First-principles data

Within r2SCAN+rVV10, the reaction O-H* + O-NbCl4* → (O)2NbCl3* + HCl (later ligand exchange; following O-H* + NbCl5 → O-NbCl4* + HCl; the grafted Nb is bonded to one O and one OH of the surface) on amorphous SiO2 with an areal OH density of 4.1 groups/nm² (1.45 nm² cell) (remark: one patch of a glass that a learned potential made) is found to have a d(H–Cl) at the TS (bond formed) of 1.63 Å, a TS bond length of the O–H bond that is cleaved of 1.16 Å, a TS bond length of the Nb–Cl bond that is cleaved of 2.62 Å and a lower bound on the size of the imaginary frequency along the reaction coordinate at the TS of 131 cm⁻¹.
Within harmonic transition-state theory on r2SCAN+rVV10//rev-vdW-DF2, the SiH2CH3–H bond-breaking step SiH3CH3* → SiH2CH3* + H* on Si-terminated NiSi2(111) with 1.7 PF3 nm⁻² preadsorbed (1.15 nm² cell) (remark: the same calculation in rev-vdW-DF2 missed its lab check on clean surfaces' barriers; an adsorbed state may be short-lived) is found to have a log10 of the reverse reaction rate per site in s⁻¹ at unit coverages and 300 °C of -2.3.
An O atom (bonded to 1 In, 1 Ga and 2 Zn; 2.86 Å from the defect) at an O vacancy (charge +2; the missing O was bonded to 3 Ga; nearest metals Ga at 1.6 Å, Ga at 2.1 Å, Ga at 2.7 Å, Ga at 2.7 Å and In at 3.2 Å) in InGaZnO4 (amorphous, quench rate = 3 K/ps) was studied in r2SCAN meta-GGA (remark: not checked against measurements; a learned potential made the glass; includes a lasting rearrangement of the glass; without the cell's charged background, about 0.2 eV higher per unit of positive charge; with the core hole its sign may differ), where its initial-state O 1s binding energy relative to the average for oxygen in the defect-free film equals 0.07 eV and its ΔE_B(O 1s, initial state) with respect to the same site in the defect-free cell equals -0.10 eV.
A Zn atom (bonded to 4 O; 2.07 Å from the defect) at an O vacancy (charge +2; the missing O was bonded to 1 Ga and 3 Zn; nearest metals Zn at 1.8 Å, Zn at 2.1 Å, Zn at 2.3 Å, Ga at 2.5 Å and Zn at 3.2 Å) in a-GaZnO (Ga:Zn = 1:5) was studied in HSE06 on r2SCAN geometries (remark: such values missed their lab check; a learned potential made the glass), where its ⁶⁷Zn NQCC (C_Q) equals 35.2 MHz.